DFT results

r2SCAN meta-GGA predicts that tetragonal O₆RuW₂ (space group P4₂/mnm, No. 136) has a theoretical band-gap energy of 0.2 eV.
HSE06 hybrid DFT gives La3Ga3Mo2O12 (space group Ia-3d) a theoretical band-gap energy of 2.3 eV.
an optimally tuned hybrid with spin-orbit coupling predicts that CuAl2PN4 (space group Pmc21) has a theoretical band-gap energy of 4.3 eV.
HSE06 hybrid DFT predicts that tetragonal CdTe₄TiTl₂ (space group I-42m, No. 121) has a theoretical band-gap energy of 1.4 eV.